DFT results

compound; space group; case; theory; result
Ir2RbSb2; I4/mmm; fluorine interstitial defect; r2SCAN+rVV10; "binding energy E_b of one inserted F atom 3.45 eV; ΔV_rel(F_i) 31.1 Å³; ΔM_tot of the cell on adding one F atom 0.00 Bohr magnetons"
BeCd4Te5 (132) surface; I-4; -; r2SCAN+rVV10; E_surf 0.4 J/m2